amorphous indium gallium zinc oxide with an atomic ratio of In:Ga:Zn = 2:2:1, O atom (bonded to 2 In and 1 Zn; 3.21 Å from the defect) at interstitial H (charge +1; as a hydroxyl; nearest metals Zn at 2.5 Å, Zn at 2.7 Å, Ga at 2.8 Å, In at 2.8 Å and In at 2.9 Å) by LAK on r2SCAN geometries (remark: such values missed their lab check; a learned potential made the glass) → C_Q(¹⁷O) 5.24 MHz
amorphous indium gallium zinc oxide with an atomic ratio of In:Ga:Zn = 4:1:1, O atom (bonded to 3 In and 1 Zn at 1.92 to 2.24 Å), defect-free, quenched sample 4 by HSE06 on r2SCAN geometries (remark: such values missed their lab check; a learned potential made the glass) → C_Q(¹⁷O) 2.65 MHz
amorphous InGaZnO4 of low density (4.75 g/cm³), O atom (bonded to 2 Ga and 1 Zn; 3.98 Å from the defect) at interstitial H (charge -1; as H on metal; nearest metals Ga at 1.6 Å, Zn at 2.4 Å, Ga at 3.3 Å, Zn at 3.4 Å and Zn at 3.5 Å) by HSE06 on r2SCAN geometries (remark: such values missed their lab check; a learned potential made the glass; usually not the lowest form at this charge) → C_Q(¹⁷O) 5.14 MHz
amorphous indium gallium zinc oxide with an atomic ratio of In:Ga:Zn = 1:1:4, O atom (bonded to 1 Ga and 3 Zn; 3.28 Å from the defect) at an O vacancy (charge +2; the missing O was bonded to 2 In, 1 Ga and 1 Zn; nearest metals In at 1.9 Å, Zn at 2.0 Å, Ga at 2.4 Å, In at 2.6 Å and Zn at 3.2 Å) by LAK on r2SCAN geometries (remark: such values missed their lab check; a learned potential made the glass; the sign means little, as η is near 1) → C_Q(¹⁷O) 3.28 MHz
amorphous indium gallium zinc oxide with an atomic ratio of In:Ga:Zn = 5:1:3, O atom (bonded to 3 In and 1 Zn; 3.73 Å from the defect) at interstitial H (charge -1; as H on metal; nearest metals Zn at 1.7 Å, In at 1.7 Å, Zn at 2.5 Å, In at 3.1 Å and In at 3.3 Å) by r2SCAN (remark: such values missed their lab check; a learned potential made the glass; usually not the lowest form at this charge) → C_Q(¹⁷O) 3.21 MHz, quadrupolar asymmetry parameter ηQ 0.51
amorphous In-Ga-O with In:Ga = 1:1, O atom (bonded to 2 In and 1 Ga at 1.83 to 2.15 Å), defect-free, quenched sample 3 by HSE06 on r2SCAN geometries (remark: such values missed their lab check; a learned potential made the glass) → C_Q(¹⁷O) 4.98 MHz
amorphous indium gallium zinc oxide with an atomic ratio of In:Ga:Zn = 1:2:1, O atom (bonded to 1 In and 2 Ga; 3.78 Å from the defect) at an O vacancy holding two H (charge +2; as one H on metal and a hydroxyl; the missing O was bonded to 2 In, 1 Ga and 1 Zn; nearest metals Zn at 2.0 Å, Ga at 2.1 Å, In at 2.5 Å, In at 2.9 Å and Ga at 3.2 Å) by LAK on r2SCAN geometries (remark: such values missed their lab check; a learned potential made the glass) → C_Q(¹⁷O) 5.21 MHz
amorphous In-Zn-O with In:Zn = 1:1, O atom (bonded to 2 In and 1 Zn; 3.21 Å from the defect) at an O vacancy (charge 0; the missing O was bonded to 1 In and 3 Zn; nearest metals Zn at 1.4 Å, Zn at 1.8 Å, Zn at 1.9 Å, In at 2.3 Å and Zn at 3.0 Å) by HSE06 on r2SCAN geometries (remark: such values missed their lab check; a learned potential made the glass) → C_Q(¹⁷O) 4.93 MHz
amorphous Ga-Zn oxide (Ga:Zn = 1:5), O atom (bonded to 3 Zn; 2.86 Å from the defect) at an O vacancy holding one H (charge +1; as H on metal; the missing O was bonded to 4 Zn; nearest metals Zn at 1.7 Å, Zn at 2.1 Å, Zn at 2.8 Å, Zn at 3.2 Å and Zn at 3.6 Å) by LAK on r2SCAN geometries (remark: such values missed their lab check; a learned potential made the glass; includes a lasting rearrangement of the glass) → C_Q(¹⁷O) 4.36 MHz
amorphous indium gallium zinc oxide with an atomic ratio of In:Ga:Zn = 5:1:6, O atom (of a hydroxyl; neighbours Zn at 1.99 Å (which has 4 O), In at 2.28 Å (6 O), In at 2.38 Å (4 O); H at 0.975 Å; 0.97 Å from the defect) at interstitial H (charge -1; as a hydroxyl; nearest metals Zn at 2.4 Å, In at 2.6 Å, In at 2.8 Å, In at 2.9 Å and In at 3.1 Å) by LAK on r2SCAN geometries (remark: such values missed their lab check; a learned potential made the glass; metals trap two of the electrons, and in HSE06 such forms are almost never as stable as charge +1; includes a lasting rearrangement of the glass) → C_Q(¹⁷O) -5.78 MHz, quadrupolar asymmetry parameter ηQ 0.49
amorphous In-Ga-O with In:Ga = 1:5, O atom (bonded to 1 In and 3 Ga; 2.61 Å from the defect) at an O vacancy holding one H (charge +1; as H on metal; the missing O was bonded to 1 In and 2 Ga; nearest metals Ga at 1.8 Å, In at 2.2 Å, Ga at 2.3 Å, Ga at 3.4 Å and Ga at 3.7 Å) by LAK on r2SCAN geometries (remark: such values missed their lab check; a learned potential made the glass) → C_Q(¹⁷O) 2.22 MHz
amorphous indium gallium zinc oxide with an atomic ratio of In:Ga:Zn = 2:1:3, O atom (bonded to 3 In and 1 Zn; to 2 In and 2 Zn without the defect; 3.39 Å from the defect) at an O vacancy (charge +2; the missing O was bonded to 1 In, 1 Ga and 2 Zn; nearest metals Zn at 1.8 Å, In at 2.1 Å, Zn at 2.5 Å, Ga at 2.7 Å and Zn at 3.1 Å) by LAK on r2SCAN geometries (remark: such values missed their lab check; a learned potential made the glass; includes a lasting rearrangement of the glass) → C_Q(¹⁷O) -2.34 MHz
amorphous In-Ga-O with In:Ga = 1:2, O atom (bonded to 1 In and 2 Ga at 1.86 to 2.14 Å), defect-free, quenched sample 2 by LAK on r2SCAN geometries (remark: such values missed their lab check; a learned potential made the glass) → C_Q(¹⁷O) 3.09 MHz
amorphous In-Ga-Zn oxide (In:Ga:Zn = 3:2:1), O atom (bonded to 3 In; to 4 In without the defect; 2.36 Å from the defect) at an O vacancy holding two H (charge +2; as one H on metal and a hydroxyl; the missing O was bonded to 2 In and 1 Zn; nearest metals In at 1.9 Å, Zn at 2.3 Å, In at 2.6 Å, Ga at 2.9 Å and Ga at 3.3 Å) by LAK on r2SCAN geometries (remark: such values missed their lab check; a learned potential made the glass) → C_Q(¹⁷O) 4.04 MHz
amorphous In-Ga-Zn oxide (In:Ga:Zn = 10:1:1), O atom (bonded to 3 In and 1 Ga; 3.41 Å from the defect) at an O vacancy (charge 0; the missing O was bonded to 4 In; nearest metals In at 2.0 Å, In at 2.0 Å, In at 2.5 Å, In at 3.0 Å and Zn at 3.4 Å) by r2SCAN (remark: such values missed their lab check; a learned potential made the glass; it may ionize in a larger cell) → C_Q(¹⁷O) 1.90 MHz, quadrupolar asymmetry parameter ηQ 0.87
amorphous indium gallium zinc oxide with an atomic ratio of In:Ga:Zn = 1:1:2, O atom (bonded to 1 Ga and 3 Zn; 3.81 Å from the defect) at an O vacancy holding one H (charge +1; as H on metal; the missing O was bonded to 1 In and 2 Zn; nearest metals Zn at 1.8 Å, In at 2.0 Å, Zn at 2.8 Å, Zn at 2.9 Å and Zn at 3.0 Å) by HSE06 on r2SCAN geometries (remark: such values missed their lab check; a learned potential made the glass) → C_Q(¹⁷O) 1.20 MHz